monoclinic Cu<sub>2</sub>MnWTe<sub>5</sub> [C2] by r²SCAN+rVV10 => atomic volume 25.9 Å³ per atom
monoclinic CuTaF<sub>8</sub> [P2<sub>1</sub>/c] by r²SCAN+rVV10 => atomic volume 12.2 Å³ per atom
hexagonal Ba<sub>3</sub>ZrO<sub>5</sub> [P6<sub>3</sub>/mmc] by DFT (r2SCAN) => atomic volume 18.8 Å³ per atom
WS4 [P4/mcc] by r²SCAN+rVV10 => atomic volume 18.1 Å³ per atom
orthorhombic ScIn<sub>5</sub>Al<sub>6</sub>O<sub>18</sub> [Pmc2<sub>1</sub>] by DFT (r2SCAN) => atomic volume 9.7 Å³ per atom
tetragonal RbBaNbO<sub>4</sub> [P4/nmm] by DFT (r2SCAN) => atomic volume 16.4 Å³ per atom
tetragonal Cu<sub>4</sub>GeO<sub>4</sub> [P4<sub>2</sub>/n] by DFT (r2SCAN) => atomic volume 12.1 Å³ per atom
rhombohedral Ba<sub>2</sub>NbMoO<sub>6</sub> [R-3m] by hybrid DFT (HSE06) => atomic volume 13.7 Å³ per atom